Calculated properties

free-standing Hf0.5Zr0.5O2 slab (parent phase: antipolar orthorhombic Pbca, orientation: (201), cation layers: 8), cations ordered in alternating Hf and Zr planes, 3 H2O added to each face of the 75 Å² surface cell, Miller indices for a 10.0 × 5.2 × 5.1 Å cell | r2SCAN+rVV10 (remark: not checked against measurements) | relative energy (references: bulk monoclinic P21/c and free H2O, 0 K) 219.1 meV per cation | ΔE_bulk of the parent phase relative to the m-phase (P21/c) 21.6 meV per cation
a free-standing (-111) film of 6 cation layers cut from monoclinic (P21/c) HfO2, with 2 H2O taken up on each face per 44 Å² cell | PBEsol on r2SCAN+rVV10 geometries (remark: not checked against measurements) | relative energy (references: bulk monoclinic P21/c and free H2O, 0 K) 38.5 meV per cation